First-principles data

| compound | space group | system | functional | remark | result |
|---|---|---|---|---|---|
| Co-doped Rh(111)/bilayer graphene coincidence interface | - | substituting on the most open Rh site, one solute atom per 0.81 nm², matched at 13:16 surface cells, rotated by 13.9°, graphene strained by -1.6% and -1.6% | r2SCAN+rVV10 | not checked against measurements; an idealized interface, with no sites tried inside the graphene | segregation energy from a substitutional site in bulk Rh (negative if bound) -0.11 eV |
| GaN (gallium nitride) | - | Ca–vacancy complex (CaGa–VGa), net spin 2 μB at charge -2 and 1 μB at charge -3 | r²SCAN | one charge is never the lowest (negative U); the pair isn't bound at some charges; from an extrapolated curve; such barriers missed their lab check, and real ones can be far lower | classical capture barrier from the configuration-coordinate curves (electron capture at charge -2) 0.07 eV; classical capture barrier from the configuration-coordinate curves (hole capture at charge -3) 1.49 eV |
| interstitial H near the interface of pseudomorphic Al0.5Ga0.5N on GaN(0001) | - | 2.6 Å into the Al0.5Ga0.5N from interface 2, the N face, (000-1), of GaN against Al0.5Ga0.5N, bonded to 1 Ga + 1 N at charge +1, bonded to 1 Al + 2 Ga at charge -1 | HSE06 | one site in one model; one charge is only metastable; this method missed its lab check | transition level above valence band of GaN (+1/0) 3.58 eV; transition level below conduction band of GaN (+1/0) -0.37 eV; transition level above valence band of Al0.5Ga0.5N (+1/0) 3.97 eV; transition level below conduction band of Al0.5Ga0.5N (+1/0) 0.17 eV |
| α-Al2O3 | R-3c | Y on Al's site next to Zn on Al's site, charge +1, spin 1, about C1 symmetry, nucleus: Y with 8 O at 2.07 to 3.03 Å, part of the defect, 3.09 Å from the atom with the most spin | r2SCAN on HSE06 geometries | the isotropic part lacks core polarization | isotropic ⁸⁹Y hyperfine coupling a -5.62 MHz; axial ⁸⁹Y hyperfine coupling b (A∥ = a + 2b) -1.86 MHz |
| reaction Rh(C2H4)2(acac)* → Rh(C2H4)2* + acac* on Rh(111) precovered with 5.1 C2H5 per nm² | - | 1.57 nm² cell, acac: acetylacetonate | optB88-vdW//rev-vdW-DF2 | the same calculation in rev-vdW-DF2 missed its lab check on clean surfaces' barriers; DFT didn't follow the whole path; it binds differently on the clean surface | energy of the transition state less that on the clean surface, both relative to the gas 3.90 eV |
| loss of one H atom from adsorbed CH3CHO to the surface, forming CH3CO* and H*, on Al-terminated NiAl(100) | - | - | r2SCAN+rVV10//rev-vdW-DF2 | the same calculation in rev-vdW-DF2 missed its lab check | activation barrier from the adsorbed reactant 0.62 eV; energy of the transition state relative to the gas-phase reactant -2.06 eV |
| SiH2I2(ads) → SiH2I(ads) + I(ads) on CoSi2(111) (Si termination, Co precoverage 5.4 nm⁻²) | - | 1.12 nm² cell | RPBE//rev-vdW-DF2 | the saddle has no imaginary mode on a rigid slab; the barrier may be too low, as DFT didn't follow the whole path; an earlier saddle may be higher; it binds differently on the clean surface | energy of the transition state less that on the clean surface, both relative to the gas -2.26 eV |
| interstitial H in amorphous In-Zn oxide (In:Zn = 1:1) | - | 162-atom sample no. 4 | r2SCAN + transition-state theory | a learned potential made the glass; the activation energy is too high, to judge by measurements; corrected for the glass's own relaxation | log10 of the diffusivity's Arrhenius prefactor in cm²/s (charge +1, 100 to 400 °C) -2.2 |
| TiN (titanium nitride) | #225 | Be incorporated on the Ti sublattice (BeTi) | r²SCAN | not checked against measurements | solution energy (against bulk Be and bulk Ti) 2.64 eV |
| reaction MoH2Cp2* + H* → MoHCp2* + H2* on Mo(110) | - | - | RPBE//rev-vdW-DF2 | this method puts whole depositions too far uphill; an adsorbate's ring lies on the surface, and has nearly left its metal | reaction energy (each species adsorbed separately) 0.75 eV |
| interstitial H in amorphous In-Mg-Zn oxide (In:Mg:Zn = 3:1:2) | - | mean over sites | DD-PBE0 | a learned potential made the glass; leaves out levels buried in the valence band, so may be too shallow | filled Kohn-Sham level of H relative to the conduction band minimum (charge -1) -2.53 eV |
| ZrSi2 | Cmcm | free-standing 0.48 nm thick (110) film, 8 atomic layers, both faces Si-terminated and cut 0.37 Å above the next Si layer, 300 K, current along [001] | r²SCAN | not checked against measurements; partly reconstructed from the ideal cut | ballistic conductance per width (Fermi level shifted by -0.2 eV) 3.08 G₀/nm; ballistic conductance per width (Fermi level shifted by -0.1 eV) 3.22 G₀/nm; ballistic conductance per width (Fermi level shifted by +0.1 eV) 3.22 G₀/nm; ballistic conductance per width (Fermi level shifted by +0.2 eV) 3.06 G₀/nm |
| Si2N2O | Cmc21 | F on O's site next to P on Si's site, charge -1, spin 1/2, about C1 symmetry | r2SCAN on HSE06 geometries | this charge is never the stable one | net spin on all the F atoms 0.00 electrons; net spin on all the N atoms 0.27 electrons; net spin on all the O atoms 0.09 electrons; net spin on all the P atoms 0.43 electrons; net spin on all the Si atoms 0.21 electrons |
| AlN (aluminum nitride) | - | Zn–vacancy complex (ZnAl–VAl), net spin 3 μB at charge -1 and 2 μB at charge -2 | HSE06 | the spin is unsure; the pair isn't bound at some charges; such values missed their lab check | emission width at 0 K (electron capture at charge -1) 0.48 eV; emission width at 0 K (hole capture at charge -2) 0.48 eV |
| the gas-phase protolysis RuHCl(CO)3 + H2 → RuH2(CO)3 + HCl | - | - | collision-limit rate theory on r2SCAN-D4//ωB97X-D3(BJ) | the same calculation in ωB97M-V missed its lab check on rates; no saddle was found, and the real rate may be far lower | log10 of an upper bound on the rate constant in cm³ molecule⁻¹ s⁻¹ (100 °C, high-pressure limit) -19.9; log10 of an upper bound on the rate constant in cm³ molecule⁻¹ s⁻¹ (200 °C, high-pressure limit) -17.3; log10 of an upper bound on the rate constant in cm³ molecule⁻¹ s⁻¹ (300 °C, high-pressure limit) -15.6; log10 of an upper bound on the rate constant in cm³ molecule⁻¹ s⁻¹ (400 °C, high-pressure limit) -14.5 |
| gaseous Ta(OH)2 | - | name: dihydroxotantalum | binary-encounter-Bethe (BEB) theory on Hartree-Fock orbitals with an ωB97M-V threshold | not checked against measurements; a ground state's spin is unsure | total electron-impact ionization cross section at 8 eV 0.184 Å² |
| cubic BN (F-43m) doped with Se on 6.25% of the N sites (5.3×10²¹ cm⁻³) | - | periodic array of neutral dopants, at the undoped r2SCAN lattice, no spin-orbit coupling | LAK on r2SCAN geometries | the same calculation in HSE06 missed its lab check; the Fermi level is uncertain | Fermi level above the valence band edge 5.650 eV |
| 4H-SiC | P63mc | Ti on Si's site next to interstitial O, 4H polytype, charge +1, spin 1/2, on the quasi-cubic site of Si, about Cs symmetry, nucleus: Si with 4 C at 1.87 to 1.91 Å, 4.75 Å from the atom with the most spin | r2SCAN on HSE06 geometries | - | net spin on the atom (in its Voronoi cell) 0.015 electrons |
| interstitial O in a non-crystalline In-Ga-Zn mixed oxide (In:Ga:Zn = 2:1:3 by moles of metal) | - | at a site where it rests at charge 0 as a peroxide ion, with O bonded to Zn at 1.98 Å, Zn at 2.06 Å, Zn at 2.07 Å, and O bonded to Zn at 1.92 Å, In at 2.20 Å, Fermi level at the conduction band minimum, against ½O2 | r²SCAN | a learned potential made the glass; not checked against measurements, and a related check on crystals missed; one site in one model | formation energy (charge 0) 0.50 eV; formation energy (charge -2) -0.85 eV |
| near-interfacial V_O defect with one H atom added, a-HfO2 on a-InGaZnO4 | - | 6.3 Å into the amorphous InGaZnO4 from interface 1 | r²SCAN | one site in one model; the passivant doesn't stay bonded at the defect; its depth differs with its charge; not checked against measurements | binding energy (positive if bound) relative to a free H atom (charge +1 before and after) 3.70 eV |
| (101) surface of α-cristobalite SiO2 with 4.9 Q³ silanols/nm² | - | band of the O-H stretch of OH bonded to Si (one mode per cell) at the reacting site after the step O-SiMe3* + SiH2Cl2 → O-SiH2Cl* + SiMe3Cl (earlier: SiMe3(NMe2) binds at O-H and loses NMe2 as HNMe2), 1.6 nm² cell | r2SCAN+rVV10 | the product may have lower forms | mean length of the stretching bonds 0.960 Å; Cartesian force constant between the bond's two atoms (along the bond) 50.3 eV/Å² |
| zinc-blende SiGe | #216 | Pt incorporated on the Si sublattice (PtSi), an ordered alloy, charge +1, spin 1/2, about C3v symmetry | PBEsol on HSE06 geometries | sensitive to the k-mesh | net spin on all the Ge atoms 0.49 electrons; net spin on all the Pt atoms 0.18 electrons; net spin on all the Si atoms 0.33 electrons |
| Ni (nickel) | #225 | B step edge (close-packed, triangular microfacet) on the (111) face, unreconstructed, one layer high, from the vicinal (221) surface with terraces 7.1 Å wide | LDA on rescaled PBEsol geometries | such dipoles came out smaller than the few measured ones | step dipole moment per period (positive if it lowers the work function) 0.156 D |
| amorphous In-Ga-Zn oxide (In:Ga:Zn = 3:1:1) | - | O atom (bonded to 2 In and 1 Zn; 2.92 Å from the defect) at an O vacancy (charge +2; the missing O was bonded to 4 In; nearest metals In at 2.2 Å, In at 2.4 Å, In at 2.5 Å, In at 2.8 Å and Zn at 3.3 Å) | r²SCAN | such values missed their lab check; a learned potential made the glass; includes a lasting rearrangement of the glass | quadrupole coupling C_Q of ¹⁷O 5.44 MHz; field-gradient asymmetry η 0.32 |